First-principles data

α-cristobalite SiO2 (101) with a trimethylsiloxy grafting density of 2.4 nm⁻² and a surface OH density of 2.4 nm⁻², C atom (in a molecule with no bond to the surface; bonded to O and 2 C; one of 2 alike) of intact adsorbed acetylacetone (enol), coverage 0.61 per nm²
functional: PBEsol ΔSCF on r2SCAN+rVV10 geometries
remark: its lab check passed, but had no case like this; one of several forms of this termination; at best metastable, as a reacted form is lower
binding energy Eb of the carbon 1s level with respect to the vacuum level of the surface without adsorbates (calibrated to one measured line): 292.33 eV